When the reaction CoCp(CO)2 → Co(C5H5)(CO)* + CO (CoCp(CO)2 = dicarbonyl(cyclopentadienyl)cobalt) on methylated amorphous SiO₂ as a model for SiOCH, with 2.8 Si–CH₃ nm⁻² and 1.4 OH nm⁻² (slab cell with a surface area of 1.45 nm²) is calculated with r2SCAN+rVV10 (remark: one patch of a glass that a learned potential made; the slab may have a lower form), the length of the new Co-O bond in the product is 2.00 Å.